First-principles data

CrFeGe₂ (Fm3̄m, cubic) by DFT (PBEsol) => mean density of states in a window of roughly ±0.4 eV centred on EF 0.974 states/eV per atom, spin polarization ratio near the Fermi energy -61.94 %, largest local magnetic moment (spin contribution) 1.257 μ_B, magnetocrystalline anisotropy energy (MAE, easy axis positive) 0.000 meV atom⁻¹, MCA energy density (+ easy axis, − easy plane) 0.000 MJ/m³, orbital magnetic moment of the most magnetic element 0.019 μ_B
PdPtSi (P4/nmm, tetragonal) by N12 => mean density of states in a window of roughly ±0.4 eV centred on EF 0.219 states/eV per atom